With ωB97M-V//ωB97X-D3(BJ), we obtain for the gas-phase dissociative ionization e⁻ + GeH2(NCMe) → GeH2⁺ (as loosely held pieces) + MeCN + 2 e⁻ (NCMe: acetonitrile) (remark: not checked against measurements) a thermochemical threshold at 0 K of 9.37 eV.
With ωB97M-V//r2SCAN+rVV10, we obtain for CH3F on bare alpha-Al2O3(0001) (coverage 0.73 × 10¹⁴ cm⁻², molecular state) (remark: not checked against measurements) an adsorption energy, negative when adsorption is favourable of -1.06 eV.
With r2SCAN, we obtain for interstitial Rh in amorphous WSi2 (largest-void insertion with ionic relaxation, mean of the per-site values) (remark: not checked against measurements; a learned potential made the glass) an incorporation energy with respect to bulk Rh of -1.97 eV.
Calculations on the reaction HfCp(OMe)3 → C8H13HfO3* + H* (by C-H scission; HfCp(OMe)3 = (cyclopentadienyl)trimethoxohafnium) at a full inhibitor layer of aniline (bound by aniline → C6H6N* + ½ H2; 2.0 per nm²) on W (110), bare (10 Pa gas pressure, 1.48 nm² cell) with transition-state theory on rev-vdW-DF2//r2SCAN+rVV10 (remark: not checked against measurements; with estimated vibrations) yield a kB T² d ln k/dT for the reaction from the adsorbed state at 250 °C of 0.33 eV, a log10 of the rate constant from the adsorbed state in s⁻¹ at 250 °C of 3.9, a log10(k_rev/s⁻¹) at 250 °C of 6.2 and a base-10 logarithm of the reactive sticking coefficient, 250 °C of -6.7.
With HSE06, we obtain for interstitial Cr in MgO (Fm-3m) (with the pure elements as reservoirs) (remark: a lower state may be missing; a hybrid suits this metal reservoir poorly; not checked against measurements) a formation energy ΔEf with the Fermi level at the center of the bandgap of 7.94 eV, a favored charge state for the Fermi level at the gap center of 2 e, a formation energy at the VBM for charge state +2 of 1.40 eV, a formation energy at the VBM for charge state +1 of 5.23 eV and a formation energy at the VBM for charge state 0 of 10.96 eV.
Calculations on the reaction Al(CH3CH(CH2)CH3)(dmap)* → Al(CH3CH(CH2)CH3)* + dmap* on Al/Ni-terminated NiAl(110) (dmap: 1-dimethylamino-2-propoxide) with r2SCAN+rVV10//rev-vdW-DF2 (remark: the same calculation in rev-vdW-DF2 missed its lab check; the saddle has no imaginary mode on a rigid slab; a much lower path may exist; DFT didn't follow the whole path) yield an ETS − EIS, with the adsorbed reactant as initial state of 1.43 eV.
With HSE06, we obtain for diffusion of carbon-site oxygen via carbon vacancies in 3C-carborundum (No. 216) (path: the lowest for long-range travel, charge +2) (remark: a rival form or path lies close; not checked against measurements) an activation volume for migration (positive when the barrier increases with pressure) of 4.6 Å3, a strain derivative of the migration barrier for biaxial strain in the (001) plane (tensile positive), minimum over orientations of -212 meV/%, a maximum ∂Em/∂ε_biax over orientations, (001) plane, tensile strain positive of -3 meV/%, a lowest (signed) strain coefficient of the migration energy among orientations, under uniaxial tension along [110] of -171 meV/% and an upper limit over orientations of the slope of hopping barrier versus tensile strain, uniaxial loading along [110] of 134 meV/%.
With HSE06 on r2SCAN geometries, we obtain for an O atom (bonded to 3 In; 3.35 Å from the defect) at an O vacancy holding one H (charge -1; as H on metal; the missing O was bonded to 4 In; nearest metals In at 1.9 Å, In at 2.1 Å, In at 2.3 Å, In at 2.6 Å and Zn at 3.1 Å) in In-Zn-O in the amorphous phase (In:Zn at. ratio 1:1) (remark: such values missed their lab check; a learned potential made the glass; it may ionize in a larger cell; metals trap two of the electrons, and in HSE06 such forms are almost never as stable as charge +1) a nuclear quadrupole coupling constant C_Q of ¹⁷O of 5.52 MHz.
Calculations on an O atom (bonded to 1 In and 2 Ga; 3.95 Å from the defect) at interstitial H (charge -1; as H on metal; nearest metals In at 1.8 Å, In at 2.1 Å, Zn at 2.6 Å, Ga at 3.1 Å and In at 3.2 Å) in a-In–Ga–Zn–O with cation ratio In:Ga:Zn = 3:1:2 with r2SCAN (remark: such values missed their lab check; a learned potential made the glass; usually not the lowest form at this charge) yield a nuclear quadrupole coupling constant C_Q of ¹⁷O of 4.94 MHz and an EFG asymmetry parameter η of 0.77.
With ωB97M-V//PBE0-D3(BJ), we obtain for the gas-phase reaction Sn(NMe2)4 + H2O → Sn(NMe2)3(OH) + HNMe2 (remark: not checked against measurements; the reactants first form a complex; the barrier from the reactants' complex may be much higher) a ΔH^‡ at 298 K for one step, referenced to isolated reactants of -3.8 kJ mol⁻¹, a Gibbs free energy of activation at 298 K and 1 bar (one step, relative to separated reactants) of 41 kJ mol⁻¹, a Gibbs free energy of activation at 500 K and 1 bar (one step, relative to separated reactants) of 70 kJ mol⁻¹ and a Gibbs free energy of activation at 700 K and 1 bar (one step, relative to separated reactants) of 99 kJ mol⁻¹.
Calculations on the gas-phase dissociative electron attachment e⁻ + InBr3(PMe3) → InBr2(PMe3) + Br⁻ with r2SCAN-D4//ωB97X-D3(BJ) (remark: not checked against measurements) yield a thermochemical threshold at 0 K of 0.14 eV.
With rev-vdW-DF2, we obtain for solid Rh(C11H18P)(CO) (C11H18P has SMILES CCP(CC)CCc1cc[cH-]c1) (molecular crystal, space group Pna21, 4 formula units per primitive cell) (remark: this method missed its lab check on differences between like compounds; this functional's sublimation energies depend on the pseudopotentials) a static sublimation energy without vibrational contributions of 114.2 kJ mol⁻¹, a ΔH_subl at 298 K (est., static energy less 2RT) of 109.3 kJ mol⁻¹, an intermolecular cohesive energy (molecules fixed in their crystal conformation) of 123.0 kJ mol⁻¹ and a molecular relaxation energy (gas-phase minimum minus isolated molecule at its crystal geometry) of -8.8 kJ mol⁻¹.
Calculations on the reaction B-O + HF → B-F + H-O of one molecule with one B-O bond in BPSG with an atomic ratio B:P:Si = 3:2:14 (modeled as Si28B6P4O75) (single representative site, bond length 1.36 Å, bond angle 127° at the leaving O, nearest neighbors 3 O for the attacked B and 1 B and 1 Si for the leaving O) with PBE0-D3(BJ) on r2SCAN+rVV10 geometries (remark: the glass is a bond-switching model) yield a calculated band gap Eg at Γ of the pristine host (no molecule present) of 7.73 eV and a calculated zone-center band gap of the supercell with the intact molecule next to the reaction site of 7.88 eV.
Calculations on La substituting for Al in a stack of amorphous Al2O3 sandwiched between TiN(001) electrodes, with 5.2 nm⁻² of excess O (3.6 Å from the electrode's outer plane at interface 1, in the amorphous Al2O3, at a site bonded to 1 N + 5 O, 8.6×10¹³ per cm²) with r2SCAN (remark: one site in one model; the defect moves or rebonds away from this site; includes a wider rearrangement of the stack; only its sign was checked against measurements) yield a ΔΦe, positive for increasing effective work function of -0.94 eV.
Calculations on the recoil ejection of F from the surface of initially bare α-quartz SiO2(0001), closed by siloxane bridges, then modified (added HF: 0.7 per nm²) (PKA: outermost F with 1 F–Si bond to the surface, E_PKA = 8.162 eV, direction: outward normal, cell: 1.44 nm², temperature: 0 K, one trajectory) with r2SCAN molecular dynamics yield a highest force resisting the escape of F from the surface of 5.28 eV/Å, an upward shift of the fluorine atom where the force is largest of 0.45 angstrom, a polar angle of the outgoing velocity as the F comes free of 16 °, an in-plane Ek of the F recoil as it escapes the surface of 0.05 eV, a kinetic energy of the substrate when F clears the surface of 0.35 eV and a largest displacement of any substrate atom when the fluorine atom breaks free of the surface of 0.58 angstrom.
Calculations on the aqueous conversion of [Ni(C2H8N2)(OH)(H2O)3]⁺ (octahedral, triplet, ligand bound by 2 amine N) to [Ni(C2H8N2)(OH)(H2O)2]⁺ (square pyramidal, triplet, ligand bound by 2 amine N) (balanced by liquid water; ligand, in any protonation state: ethylenediamine) with r2SCAN-D4/SMD//B3LYP-D4 with no outer waters (remark: not checked against measurements) yield a standard Gibbs energy change at 25 °C of 9.4 kJ mol⁻¹.
Calculations on Al(CH3)Cl2* on Al-terminated Al3Ta(110) with rev-vdW-DF2 (remark: this method missed its lab check) yield a surface binding energy of the adsorbate, Eb (negative if bound) of -2.01 eV and a formation energy w.r.t. Al(s) + CH4(g) + HCl(g) + H2(g) of -3.54 eV.
Calculations on gaseous CH2SO2OH with ωB97M-V//ωB97X-D3(BJ) (remark: not checked against measurements) yield an adiabatic electron affinity EA_ad of 2.39 eV.
Calculations on thermal ALD of TiAl on Al-terminated γ-TiAl(110) from Ti(N(CH3)2)2Cl2, then Al(N(CH3)2)3, then H2 (doses: 10 Pa for 2 s then 100 Pa for 10 s then 100 Pa for 10 s, with 5 s purges) with a mean-field microkinetic model on optB88-vdW//rev-vdW-DF2 (worse than guessing on published processes) (remark: this model missed its lab check; growth from the precursor alone may be false; the model has no sink for the precursor's carbon, so any that stays limits growth; saturation is unsure, as dense layers rebuild the surface; no growth of TiAl, with solid TiC favoured; that may be false, as this functional puts deposition too far uphill) yield a net Al atom uptake per ALD cycle at 100 °C of 0.00 atoms/nm², a net Ti atom uptake per ALD cycle at 100 °C of 0.00 atoms/nm², a net Al atom uptake per ALD cycle at 200 °C of 0.00 atoms/nm² and a net Ti atom uptake per ALD cycle at 200 °C of 0.00 atoms/nm².
With LDA on r2SCAN+rVV10 geometries, we obtain for the Ru/o-Hf0.5Zr0.5O2/Ru stack in short circuit ((111)-oriented Pca2_1 film, (0001)-oriented metal) (6 cation planes thick, ordered alloy, hcp Ru strained to fit the film, abrupt single-domain model, polarization counted from cubic fluorite, with 1/2 O removed and 1/2 F added for each outermost cation at its top interface, polarized away from the top interface) (remark: not checked against measurements; includes any change in the interface's reconstruction) an energy change from the stoichiometric interface (relative to O2 and F2 at 0 K, uncorrected) of 0.09 eV per O replaced.
Calculations on AlMe3 adsorbed on TiN(111), with a full layer of O in the places of the next N (coverage 1.08 per nm², reacted: split into AlC2H6 (on O) and CH3 (on Ti), 1 Al-C bond opened) with vdW-DF2 (remark: not checked against measurements; an idealized termination; counts from the monomer, though the vapour can be largely dimers; other products may be lower) yield an adsorption energy with surface reaction, referenced to the gas-phase molecule (exothermic negative) of -1.91 eV.
With PBE0-D3(BJ)/SMD//B3LYP-D4, we obtain for the aqueous cleavage of the Si-O bond of Si(CH3)(OH)2-OSiH3 (a cluster model of a low-k organosilicate) by H3PO4 with H3O⁺ (3 further explicit waters, etchant at 1 mol/L, its parts already together, associative path) (remark: this method missed its lab check) a ΔG of the reactant complex vs. separated reactants (25 °C) of 4.4 kJ mol⁻¹, a free energy of TS1 (Si–O formation with H transfer) relative to the isolated reactants at 25 °C of 70.4 kJ mol⁻¹, a ΔGIM relative to the sum of the isolated reactants (adduct intermediate, T = 25 °C) of 64.7 kJ mol⁻¹, a G(TS2) − G(separated reactants) for Si–O bond breaking with H transfer at 25 °C of 68.9 kJ mol⁻¹ and a G(product complex) − G(separated reactants) at 25 °C of 22.1 kJ mol⁻¹.
Calculations on Si at the W(001)/TiN(001) coincidence interface (interfacial solute density of one atom per 0.80 nm², 8:9 surface cells in coincidence at 45°, TiN side strained by -0.2% and -0.2%) with RPBE (remark: the same calculation in r2SCAN missed its lab check; an idealized interface, with no sites tried inside the TiN) yield a solute-induced change in the work of separation per solute atom in the Rice-Wang model, solute on the TiN side after fracture (negative = embrittling) of 2.14 eV.
With r2SCAN+rVV10//rev-vdW-DF2, we obtain for HCOO* on Ru(10-11) (remark: the same calculation in rev-vdW-DF2 missed its lab check) an E_form (ref. H2O(g), CH4(g), H2(g)) of 0.61 eV.